DFT results

compound & space group & theory & calculated band gap [eV] \\
\hline
tetragonal W$_3$Al$_4$ & I4/mmm & r2SCAN & 0.0 \\
tetragonal Rb$_2$YbBr$_4$ & I4/mmm & HSE06 & 2.7 \\
Cs3Mo2O7Br & P63/mmc & HSE06 & 4.2 \\
tetragonal Y$_2$Rh$_2$Ag & P4/mbm & r2SCAN & 0.0 \\
LiFe2F6 & P42/mnm & HSE06 & 0.9 \\
RuMo2Te4 & P-1 & HSE06 & 0.4 \\
triclinic C$_{22}$H$_{18}$N$_4$O$_2$S$_2$ & P$\bar{1}$ & r²SCAN+rVV10 & 2.0 \\
cubic Fr$_2$AgCmCl$_6$ & Fm$\bar{3}$m & HSE06 & 4.7 \\
triclinic CsCoF$_4$ & P$\bar{1}$ & HSE06 & 4.1 \\
monoclinic C$_{12}$H$_{17}$N$_3$O$_2$S & Pc & r²SCAN+rVV10 & 3.6 \\
monoclinic Cs$_4$K$_2$Cd$_2$O & C2/m & HSE06 & 0.0 \\
monoclinic PdGaTeO$_6$ & C2/c & HSE06 & 1.6 \\